DFT results

compound & symmetry & method & ratio of absorption cross-section to particle volume for a small sphere suspended in water at wavelengths of 400 to 700 nm [μm²/μm³] & ratio of absorption cross-section to particle volume for a small sphere suspended in water at wavelengths of 700 to 1350 nm [μm²/μm³] \\
\hline
MgPd6Pt & P4/mmm, No. 123 & DFT-r2SCAN & 17 & 3.4 \\
Sr2NiP & R3m, No. 160 & r2SCAN+rVV10 & 36 & 12 \\
Ca2Ag6Sn & C2/m & DFT-r2SCAN & 25 & 3.8 \\
Ba3Y3ScTe8 & R-3m, No. 166 & r2SCAN+rVV10 & 5.7 & 9.2 \\
Ca4MgB3N6 & Im-3m, No. 229 & DFT-r2SCAN & 2.6 & 19 \\
Pt5Cu2Ga & Pbam & DFT-r2SCAN & 17 & 3.2 \\
Pd9ZnAl2 & P4/mmm, No. 123 & DFT-r2SCAN & 15 & 5.4 \\
YCo3B2 & P6/mmm, No. 191 & DFT-r2SCAN & 16 & 4.7 \\